Computed values

crystal, system, functional, remark, result
reaction of Si(SiH3)2(OH)-H with H3O⁺ in water that cleaves the Si-H bond by acid hydrolysis (cluster model of silicon), "adduct-free direct pathway, 1 M etchant, 3 added explicit waters", r2SCAN-D4/SMD//B3LYP-D4, "this method missed its lab check; probably too high, as the hydronium must stay beside the bond", "Gibbs free energy of the reactant complex relative to the separated reactants at 25 °C 26.7 kJ/mol; ΔG‡ vs. separated reactants (Si–O formation, Si–H cleavage, 2 H transfers, 25 °C) 98.3 kJ/mol; free energy of the product complex with respect to the isolated reactants at 25 °C -40.2 kJ/mol"
Si-Si bond oxidation of SiH3-SiH3 (silicon cluster model) by Br2 in aqueous solution, "extra explicit H2O: 3, etchant: 1 mol/L, mechanism: one-step oxidation", ωB97M-V/C-PCM//B3LYP-D4, this method missed its lab check, "Gibbs free energy of the reactant complex relative to the separated reactants at 25 °C 39.9 kJ/mol; Gibbs energy of the transition state relative to the separated reactants (Si-O forms, Si-Br forms, Si-Si breaks and Br-Br breaks, 25 °C) 90.1 kJ/mol; free energy of the product complex with respect to the isolated reactants at 25 °C -281.7 kJ/mol"
GeH3-H + ClO⁻ reaction (Ge–H oxidation in water), "extra explicit H2O: 3, etchant: 1 mol/L, mechanism: one-step oxidation", r2SCAN-D4/SMD//B3LYP-D4, this method missed its lab check, "Gibbs free energy of the reactant complex relative to the separated reactants at 25 °C 27.1 kJ/mol; Gibbs energy of the transition state relative to the separated reactants (Ge-O forms, H-O forms, Ge-H breaks and O-Cl breaks, 25 °C) 80.7 kJ/mol; free energy of the product complex with respect to the isolated reactants at 25 °C -315.0 kJ/mol"
"the aqueous cleavage of the Si-C bond of SiF3-CH2Cl (a cluster model of a low-k film, as made or after a plasma) by acid hydrolysis with H3O⁺", "3 further explicit waters, etchant at 1 mol/L, associative path", ωB97M-V/C-PCM//B3LYP-D4, "this method missed its lab check; probably too high, as the hydronium must stay beside the bond", "Gibbs free energy of the reactant complex relative to the separated reactants at 25 °C 40.8 kJ/mol; Gibbs free energy of the first transition state (Si-O bond formation and H transfer) relative to the separated reactants at 25 °C 106.5 kJ/mol; ΔG(INT) vs. separated reactants (adduct, 25 °C) 86.5 kJ/mol; second-transition-state Gibbs free energy relative to the reactant asymptote, Si-O forms, Si-C breaks and H transfer, 25 °C 194.4 kJ/mol; free energy of the product complex with respect to the isolated reactants at 25 °C -46.2 kJ/mol"
Si-O bond breaking by H3PO4(aq) in SiO2 modeled as a Si(OH)F2-OSiH3 cluster, "no explicit water beyond the model, etchant concentration 1 mol·L⁻¹, associative mechanism", ωB97M-V/C-PCM//B3LYP-D4, this method missed its lab check, "Gibbs free energy of the reactant complex relative to the separated reactants at 25 °C 17.0 kJ/mol; Gibbs free energy change at 25 °C from the separated reactants to transition state 1 (Si-O bond-forming step) 27.0 kJ/mol; Gibbs free energy at 25 °C of adduct intermediate Int1 referenced to the infinitely separated reactants 23.0 kJ/mol; G(TS2) − G(separated reactants) for H transfer at 25 °C 52.7 kJ/mol; ΔG(separated reactants → adduct Int2) at 25 °C 48.3 kJ/mol; relative Gibbs energy of TS3 (Si-O scission, 25 °C, separated reactants = 0) 53.1 kJ/mol"
reaction Si(C(CH3)3)(OH)2-OSiH3 + H3PO4 in water that cleaves the Si-O bond (cluster model of low-k film or silane monolayer), "3 extra explicit H2O, [etchant] = 1 M, associative pathway", r2SCAN-D4/SMD//B3LYP-D4, this method missed its lab check, Gibbs free energy of the reactant complex relative to the separated reactants at 25 °C 11.8 kJ/mol; Gibbs free energy of the first transition state (Si-O bond formation and H transfer) relative to the separated reactants at 25 °C 86.3 kJ/mol; Gibbs free energy at 25 °C of adduct intermediate Int1 referenced to the infinitely separated reactants 67.8 kJ/mol; ΔG(separated reactants → adduct Int2) at 25 °C 95.1 kJ/mol; Gibbs free energy of the third intermediate (adduct) relative to the separated reactants at 25 °C 85.4 kJ/mol; free energy of the Si–O bond-breaking transition state TS4 relative to the isolated reactants at 25 °C 86.4 kJ/mol
Si-Si oxidation in SiH2(OH)-SiH3 (Si cluster model) by aqueous H2O2 + HF, "3 extra explicit H2O, preassociated etchant at 1 mol/L, multistep oxidation", LC-ωPBE-D3(BJ)/SMD//B3LYP-D4, this method missed its lab check, "Gibbs free energy of the reactant complex relative to the separated reactants at 25 °C 16.4 kJ/mol; free energy of TS1 with respect to the isolated reactants at 25 °C (Si–O formation with 5 H transfers) 58.1 kJ/mol; ΔG(INT) vs. separated reactants (adduct, 25 °C) 39.4 kJ/mol; ΔG(TS2) vs. separated reactants (Si–O forming, Si–Si and O–O breaking, 2 H transfers, 25 °C) 117.9 kJ/mol; free energy of the product complex with respect to the isolated reactants at 25 °C -509.6 kJ/mol"
Si–N bond-breaking reaction of the SiCN model cluster Si(CH3)(NH2)2-NHSiH3 with HF and H3PO4 in water, "microsolvated by 3 additional H2O, c(preassociated etchant) = 1 mol/L, associative path", PBE0-D3(BJ)/SMD//B3LYP-D4, this method missed its lab check, "Gibbs free energy of the reactant complex relative to the separated reactants at 25 °C -29.9 kJ/mol; Gibbs free energy change at 25 °C from the separated reactants to transition state 1 (Si-F bond-forming step) -9.9 kJ/mol; Gibbs free energy at 25 °C of adduct intermediate Int1 referenced to the infinitely separated reactants -68.2 kJ/mol; ΔG(separated reactants → adduct Int2) at 25 °C -40.0 kJ/mol; G_rel of TS3 (Si–O formation + H transfer, 25 °C, zero at isolated reactants) -24.5 kJ/mol; Gibbs free energy of the third intermediate (adduct) relative to the separated reactants at 25 °C -89.3 kJ/mol"
"Si(SiH3)3-Cl + HF2⁻ (Si-Cl cleavage in water, cluster model of halogen-etched Si)", "3 extra explicit H2O, [etchant] = 1 M, associative pathway", ωB97M-V/C-PCM//B3LYP-D4, this method missed its lab check, "Gibbs free energy of the reactant complex relative to the separated reactants at 25 °C 24.1 kJ/mol; Gibbs free energy change at 25 °C from the separated reactants to transition state 1 (Si-F bond-forming step) 22.4 kJ/mol; ΔG(INT) vs. separated reactants (adduct, 25 °C) -16.1 kJ/mol; free energy of the product complex with respect to the isolated reactants at 25 °C -30.3 kJ/mol"
breaking of the Si-Si bond by HF in aqueous solution (SiGe modeled as the cluster Si(OH)3-Si(SiH3)(GeH3)2), "3 extra explicit H2O, [etchant] = 1 M, associative pathway", LC-ωPBE-D3(BJ)/SMD//B3LYP-D4, this method missed its lab check, "Gibbs free energy of the reactant complex relative to the separated reactants at 25 °C 13.6 kJ/mol; Gibbs free energy of the first transition state (Si-F bond formation and H transfer) relative to the separated reactants at 25 °C 55.5 kJ/mol; Gibbs free energy at 25 °C of adduct intermediate Int1 referenced to the infinitely separated reactants 43.0 kJ/mol; relative Gibbs energy of TS2 (Si-Si cleavage, 25 °C, separated reactants = 0) 74.4 kJ/mol; G(INT2) − G(separated reactants) at 25 °C (bond broken, new group on the center) 58.0 kJ/mol; free energy of the product complex with respect to the isolated reactants at 25 °C -86.0 kJ/mol"
Si–N bond cleavage in Si(OH)F2-NHSiH3 (a silicon nitride cluster model) by HF2⁻ with NH4⁺ in aqueous solution, "microsolvated by 3 additional H2O, c(preassociated etchant) = 1 mol/L, associative path", ωB97M-V/SMD//B3LYP-D4, this method missed its lab check, "Gibbs free energy of the reactant complex relative to the separated reactants at 25 °C 13.8 kJ/mol; Gibbs free energy change at 25 °C from the separated reactants to transition state 1 (Si-F bond-forming step) 26.8 kJ/mol; Gibbs free energy at 25 °C of adduct intermediate Int1 referenced to the infinitely separated reactants 3.1 kJ/mol; relative Gibbs energy of TS2 (2 H transfers, 25 °C, separated reactants = 0) 20.8 kJ/mol; ΔG(separated reactants → adduct Int2) at 25 °C -7.6 kJ/mol; Gibbs free energy of TS3 (Si-O bond formation) relative to the separated reactants at 25 °C 15.0 kJ/mol"
Ga–O bond cleavage in Ga(OH)2(H2O)-OGa(OH)2(H2O) (Ga2O3 cluster model) by two HF molecules in aqueous solution, "via initial addition of the incoming ligand to the metal, 1 M etchant as a preformed complex, 3 added explicit waters", PBE0-D3(BJ)/SMD//B3LYP-D4, "this method missed its lab check; includes the metal's uptake of water; the metal may hold too few waters; forms with a further bridge, which can be much lower, were left out", "Gibbs free energy of the reactant complex relative to the separated reactants at 25 °C -19.1 kJ/mol; Gibbs free energy change at 25 °C from the separated reactants to transition state 1 (Ga-F bond-forming step) 1.1 kJ/mol; Gibbs free energy at 25 °C of intermediate Int1 (after the metal binds a new ligand other than water, before bond cleavage) referenced to the infinitely separated reactants -41.9 kJ/mol; ΔG(separated reactants → transition state 2) for forming the Ga–F bond at 25 °C -14.3 kJ/mol; relative Gibbs energy of TS3 (Ga-O scission, 25 °C, separated reactants = 0) -15.9 kJ/mol"
aqueous-phase reaction of NH2O⁻ with the hydrogen-terminated Si10 cage that cleaves the SiH-Si bond at a corner representing the (111) surface, "3 extra explicit H2O, [etchant] = 1 M, associative pathway", ωB97M-V/C-PCM//B3LYP-D4, this method missed its lab check, "Gibbs free energy of the reactant complex relative to the separated reactants at 25 °C 34.4 kJ/mol; Gibbs free energy change at 25 °C from the separated reactants to transition state 1 (Si-O bond-forming step) 34.0 kJ/mol; Gibbs free energy at 25 °C of adduct intermediate Int1 referenced to the infinitely separated reactants 1.2 kJ/mol; G(INT2) − G(separated reactants) at 25 °C (bond broken, new group on the center) 30.2 kJ/mol; TS3 free energy referenced to the free reactants (H transfer, 25 °C) 67.5 kJ/mol; free energy of the product complex with respect to the isolated reactants at 25 °C -40.8 kJ/mol"
the aqueous oxidation of the Si-Ge bond of Si(OH)3-Ge(GeH3)3 (a cluster model of SiGe) by H2O2, "3 further explicit waters, etchant at 1 mol/L, multistep oxidation", ωB97M-V/SMD//B3LYP-D4, this method missed its lab check, "Gibbs free energy of the reactant complex relative to the separated reactants at 25 °C 12.5 kJ/mol; ΔG(INT) vs. separated reactants (adduct, 25 °C) 71.1 kJ/mol; Gibbs free energy of TS2 (Ge–O bond formation, Si–Ge and O–O bond cleavage, H transfer) relative to the separated reactants at 25 °C 87.5 kJ/mol; free energy of the product complex with respect to the isolated reactants at 25 °C -445.5 kJ/mol"
aqueous-phase rupture of the Si–O linkage by H2O in gallium silicate modeled as the cluster SiF3-OGa(OH)2(H2O), "+3 explicit H2O, pure H2O, associative", LC-ωPBE-D3(BJ)/SMD//B3LYP-D4, "this method missed its lab check; includes the metal's uptake of water; the metal may hold too few waters; forms with a further bridge, which can be much lower, were left out", "Gibbs free energy of the reactant complex relative to the separated reactants at 25 °C -17.9 kJ/mol; Gibbs free energy of the first transition state (Si-O bond formation and H transfer) relative to the separated reactants at 25 °C 14.0 kJ/mol; Gibbs free energy at 25 °C of adduct intermediate Int1 referenced to the infinitely separated reactants -4.5 kJ/mol; G(TS2) − G(separated reactants) for H transfer at 25 °C 7.9 kJ/mol; ΔG(separated reactants → adduct Int2) at 25 °C -8.9 kJ/mol; relative Gibbs energy of TS3 (Si-O scission, 25 °C, separated reactants = 0) 23.7 kJ/mol"
the aqueous cleavage of the Si-Ge bond of Si(OH)3-GeH3 (a cluster model of SiGe) by HF with H3O⁺, "3 further explicit waters, etchant at 1 mol/L, its parts already together, associative path", LC-ωPBE-D3(BJ)/SMD//B3LYP-D4, this method missed its lab check, "Gibbs free energy of the reactant complex relative to the separated reactants at 25 °C 21.0 kJ/mol; free energy of TS1 with respect to the isolated reactants at 25 °C (Si–F formation with 2 H transfers) 68.5 kJ/mol; Gibbs free energy at 25 °C of adduct intermediate Int1 referenced to the infinitely separated reactants 50.4 kJ/mol; free energy of the second transition state (Si–Ge bond breaking) relative to the isolated reactants at 25 °C 96.6 kJ/mol; G(INT2) − G(separated reactants) at 25 °C (bond broken, new group on the center) 85.5 kJ/mol; free energy of the product complex with respect to the isolated reactants at 25 °C -87.2 kJ/mol"
aqueous cleavage of the Si-H bond of Si-H on the dimer of a nine-atom cage cut from Si(100) and capped with H (a cluster model of silicon) by water (helped by NH3), "3 extra explicit H2O, [etchant] = 1 M, associative pathway", PBE0-D3(BJ)/SMD//B3LYP-D4, this method missed its lab check, "Gibbs free energy of the reactant complex relative to the separated reactants at 25 °C 29.0 kJ/mol; Gibbs free energy of the first transition state (Si-O bond formation and H transfer) relative to the separated reactants at 25 °C 73.0 kJ/mol; ΔG(INT) vs. separated reactants (adduct, 25 °C) 61.6 kJ/mol; relative Gibbs free energy of transition state 2 at 25 °C (Si–H bond cleavage plus 2 H transfers, separated reactants = 0) 97.1 kJ/mol; free energy of the product complex with respect to the isolated reactants at 25 °C -23.2 kJ/mol"
the aqueous cleavage of the Si-O bond of Si(OH)3-OSiH3 (a cluster model of SiO2) by acid hydrolysis with H3O⁺, "4 further explicit waters, etchant at 1 mol/L, associative path", LC-ωPBE-D3(BJ)/SMD//B3LYP-D4, "this method missed its lab check; probably too high, as the hydronium must stay beside the bond", "Gibbs free energy of the reactant complex relative to the separated reactants at 25 °C 27.9 kJ/mol; Gibbs free energy at 25 °C of adduct intermediate Int1 referenced to the infinitely separated reactants 64.2 kJ/mol; ΔG(separated reactants → adduct Int2) at 25 °C 81.5 kJ/mol; G_rel of TS3 (breaking Si···O bond, 2 H transfers, zero at separated reactants, 25 °C) 82.1 kJ/mol; free energy of the product complex with respect to the isolated reactants at 25 °C 44.4 kJ/mol"
"reaction SiF3-OAl(OH)2(H2O) + HF + H3O⁺ (aqueous Si–O cleavage, Al silicate cluster model)", "microsolvated by 3 additional H2O, c(preassociated etchant) = 1 mol/L, associative path", PBE0-D3(BJ)/SMD//B3LYP-D4, "this method missed its lab check; includes the metal's uptake of water; the metal may hold too few waters; forms with a further bridge, which can be much lower, were left out", "Gibbs free energy of the reactant complex relative to the separated reactants at 25 °C -56.8 kJ/mol; Gibbs free energy change at 25 °C from the separated reactants to transition state 1 (Si-F bond-forming step) -31.7 kJ/mol; Gibbs free energy at 25 °C of adduct intermediate Int1 referenced to the infinitely separated reactants -52.2 kJ/mol; relative Gibbs energy of TS2 (2 H transfers, 25 °C, separated reactants = 0) -20.5 kJ/mol; ΔG(separated reactants → adduct Int2) at 25 °C -30.9 kJ/mol; Gibbs free energy of TS3 (Si-O bond formation) relative to the separated reactants at 25 °C -16.6 kJ/mol"
"the aqueous oxidation of the Si-H bond of SiH-H on an edge of a ten-atom cage cut from silicon and capped with H, as on a (100) face (a cluster model of silicon) by H2SO5", "3 further explicit waters, etchant at 1 mol/L, its parts already together, one-step oxidation", PBE0-D3(BJ)/SMD//B3LYP-D4, this method missed its lab check, "Gibbs free energy of the reactant complex relative to the separated reactants at 25 °C 29.3 kJ/mol; transition-state Gibbs free energy relative to separated reactants, Si-O and H-O formation, Si-H and O-O cleavage and H transfer at 25 °C 105.9 kJ/mol; free energy of the product complex with respect to the isolated reactants at 25 °C -400.7 kJ/mol"
aqueous hydrolysis by water of the Sn-O bond in the tin silicate cluster model SnF3-OSi(OH)3, "hydrolysis pathway, in pure water, 3 extra water molecules treated explicitly", LC-ωPBE-D3(BJ)/SMD//B3LYP-D4, "this method missed its lab check; includes the metal's uptake of water; the metal may hold too few waters; forms with a further bridge, which can be much lower, were left out", "Gibbs free energy of the reactant complex relative to the separated reactants at 25 °C -127.6 kJ/mol; transition-state Gibbs energy with respect to the separated reactants (Sn–O scission, 25 °C) -56.1 kJ/mol; free energy of the product complex with respect to the isolated reactants at 25 °C -106.0 kJ/mol"
H3O⁺-assisted HF attack on SiH(OH)2–OSiH3 (molecular model of hydrogen silsesquioxane) in water with cleavage of the Si–O bond, "microsolvated by 3 additional H2O, c(preassociated etchant) = 1 mol/L, associative path", r2SCAN-D4/SMD//B3LYP-D4, this method missed its lab check, Gibbs free energy of the reactant complex relative to the separated reactants at 25 °C 20.8 kJ/mol
"breaking of the Sn-O bond in a cluster model of SnO2, Sn(OH)3-OSn(OH)3, on reaction with OH⁻ in the aqueous phase", "with 4 extra water molecules treated explicitly, 1 mol L⁻¹ etchant, via hydrolysis", LC-ωPBE-D3(BJ)/SMD//B3LYP-D4, "this method missed its lab check; includes the metal's uptake of water; the metal may hold too few waters; forms with a further bridge, which can be much lower, were left out", "Gibbs free energy of the reactant complex relative to the separated reactants at 25 °C -149.9 kJ/mol; transition-state Gibbs energy with respect to the separated reactants (Sn–O scission, 25 °C) -106.3 kJ/mol; free energy of the product complex with respect to the isolated reactants at 25 °C -131.3 kJ/mol"
aqueous cleavage of the Si-O bond of Si(CH3)2-O in the ring Si(CH3)2O(SiH2O)2 (a cluster model of a low-k organosilicate) by HF with H3O⁺, "reactants plus 3 explicit H2O, preformed etchant complex conc. 1 M, direct non-adduct route", ωB97M-V/C-PCM//B3LYP-D4, this method missed its lab check, "Gibbs free energy of the reactant complex relative to the separated reactants at 25 °C 32.8 kJ/mol; ΔG(TS) vs. isolated reactants at 25 °C (Si–F formation, Si–O scission, 3 H transfers) 96.9 kJ/mol; free energy of the product complex with respect to the isolated reactants at 25 °C 3.3 kJ/mol"
Ge–Si bond cleavage in GeH2(OH)-SiH3 (a cluster model of SiGe) by aqueous F⁻ in the presence of NH4⁺, "microsolvated by 3 additional H2O, c(preassociated etchant) = 1 mol/L, associative path", PBE0-D3(BJ)/SMD//B3LYP-D4, this method missed its lab check, "Gibbs free energy of the reactant complex relative to the separated reactants at 25 °C 20.7 kJ/mol; Gibbs free energy at 25 °C of adduct intermediate Int1 referenced to the infinitely separated reactants 34.1 kJ/mol; G(INT2) − G(separated reactants) at 25 °C (bond broken, new group on the center) 130.1 kJ/mol; TS3 free energy referenced to the free reactants (H transfer, 25 °C) 131.1 kJ/mol; free energy of the product complex with respect to the isolated reactants at 25 °C 36.4 kJ/mol"
reaction of Si(NHSiH3)(NH2)2-NHSiH3 (cluster model of silicon nitride) with HO2⁻ in water that cleaves the Si-N bond of the cluster while leaving the O-O bond of HO2⁻ intact, "3 extra explicit H2O, [etchant] = 1 M, associative pathway", PBE0-D3(BJ)/SMD//B3LYP-D4, this method missed its lab check, "Gibbs free energy of the reactant complex relative to the separated reactants at 25 °C 15.1 kJ/mol; ΔG(INT) vs. separated reactants (adduct, 25 °C) 38.0 kJ/mol; ΔG‡ of the second TS (Si–N scission with H transfer, 25 °C) measured from the separated reactants 50.3 kJ/mol; free energy of the product complex with respect to the isolated reactants at 25 °C -16.6 kJ/mol"
the aqueous cleavage of the Hf-O bond of Hf(OH)3-OHf(OH)3 (a cluster model of HfO2) by HF, "4 further explicit waters, etchant at 1 mol/L, a path on which the metal first binds the new group", LC-ωPBE-D3(BJ)/SMD//B3LYP-D4, "this method missed its lab check; includes the metal's uptake of water; the metal may hold too few waters; forms with a further bridge, which can be much lower, were left out", "Gibbs free energy of the reactant complex relative to the separated reactants at 25 °C -119.0 kJ/mol; Gibbs free energy change at 25 °C from the separated reactants to transition state 1 (Hf-F bond-forming step) -78.0 kJ/mol; Gibbs free energy at 25 °C of intermediate Int1 (after the metal binds a new ligand other than water, before bond cleavage) referenced to the infinitely separated reactants -158.3 kJ/mol; relative Gibbs energy of TS2 (2 H transfers, 25 °C, separated reactants = 0) -107.1 kJ/mol; free energy of intermediate 2, with the bond unbroken and a new non-aqua ligand on the metal centre, relative to the isolated reactants at 25 °C -105.4 kJ/mol; relative Gibbs energy of TS3 (Hf-O scission, 25 °C, separated reactants = 0) -103.7 kJ/mol"
the aqueous cleavage of the Y-O bond of Y(OH)F(H2O)-OY(OH)2(H2O) (a cluster model of Y2O3) by HCl, "3 further explicit waters, etchant at 1 mol/L, its parts already together, a path on which the metal first binds the new group", r2SCAN-D4/SMD//B3LYP-D4, "this method missed its lab check; includes the metal's uptake of water; the metal may hold too few waters; forms with a further bridge, which can be much lower, were left out", Gibbs free energy of the reactant complex relative to the separated reactants at 25 °C -135.0 kJ/mol; Gibbs free energy change at 25 °C from the separated reactants to transition state 1 (Y-Cl bond-forming step) -114.5 kJ/mol; free energy of the product complex with respect to the isolated reactants at 25 °C -110.7 kJ/mol
Ga-N bond breaking by HCl(aq) in GaN modeled as a GaCl2(H2O)-NHGa(OH)2(H2O) cluster, "via initial addition of the incoming ligand to the metal, 1 M etchant as a preformed complex, 3 added explicit waters", PBE0-D3(BJ)/SMD//B3LYP-D4, "this method missed its lab check; includes the metal's uptake of water; the metal may hold too few waters; forms with a further bridge, which can be much lower, were left out", "Gibbs free energy of the reactant complex relative to the separated reactants at 25 °C -25.2 kJ/mol; Gibbs free energy change at 25 °C from the separated reactants to transition state 1 (Ga-Cl bond-forming step) 3.0 kJ/mol; G_rel of the intermediate after coordination of a new non-water ligand to the metal and before bond cleavage (25 °C, reference: separated reactants) -37.2 kJ/mol; free energy of the second transition state (Ga–N bond breaking) relative to the isolated reactants at 25 °C 33.9 kJ/mol; free energy of the product complex with respect to the isolated reactants at 25 °C -56.0 kJ/mol"
"aqueous-phase scission of the Si-N linkage of the cluster SiF3-N(SiH3)2 (model for Si3N4) by H2O2, keeping the O-O bond of H2O2 unbroken", "3 extra explicit H2O, [etchant] = 1 M, associative pathway", LC-ωPBE-D3(BJ)/SMD//B3LYP-D4, this method missed its lab check, "Gibbs free energy of the reactant complex relative to the separated reactants at 25 °C 33.0 kJ/mol; Gibbs free energy change at 25 °C from the separated reactants to transition state 1 (Si-O bond-forming step) 45.7 kJ/mol; Gibbs free energy at 25 °C of adduct intermediate Int1 referenced to the infinitely separated reactants 16.7 kJ/mol; G(TS2) − G(separated reactants) for H transfer at 25 °C 49.5 kJ/mol; ΔG(separated reactants → adduct Int2) at 25 °C 15.0 kJ/mol; TS3 free energy referenced to the free reactants (H transfer, 25 °C) 35.0 kJ/mol"
combined attack of H3PO4 and H3O⁺ on a Si(OSiH3)2(OH)-OH cluster representing SiO2 with Si–O bond rupture in aqueous medium, "microsolvated by 3 additional H2O, c(preassociated etchant) = 1 mol/L, associative path", PBE0-D3(BJ)/SMD//B3LYP-D4, this method missed its lab check, Gibbs free energy of the reactant complex relative to the separated reactants at 25 °C 22.2 kJ/mol; Gibbs free energy change at 25 °C from the separated reactants to transition state 1 (Si-O bond-forming step) 72.7 kJ/mol; Gibbs free energy at 25 °C of adduct intermediate Int1 referenced to the infinitely separated reactants 48.3 kJ/mol; ΔG(separated reactants → adduct Int2) at 25 °C 58.7 kJ/mol; free energy of the second transition state (Si–O bond breaking) relative to the isolated reactants at 25 °C 59.9 kJ/mol; free energy of the product complex with respect to the isolated reactants at 25 °C 10.9 kJ/mol
Si-H oxidation in Si(OSiH3)2(SiH3)-H by H2O2 with NH3 in water (Si native oxide cluster model), "3 extra explicit H2O, preassociated etchant at 1 mol/L, multistep oxidation", PBE0-D3(BJ)/SMD//B3LYP-D4, this method missed its lab check, "Gibbs free energy of the reactant complex relative to the separated reactants at 25 °C 29.9 kJ/mol; Gibbs free energy of the first transition state (Si-O bond formation and H transfer) relative to the separated reactants at 25 °C 41.1 kJ/mol; ΔG(INT) vs. separated reactants (adduct, 25 °C) 27.2 kJ/mol; ΔG(25 °C) for separated reactants → TS2 (Si–H and O–O cleavage with H–O formation and H transfer) 61.4 kJ/mol; free energy of the product complex with respect to the isolated reactants at 25 °C -434.1 kJ/mol"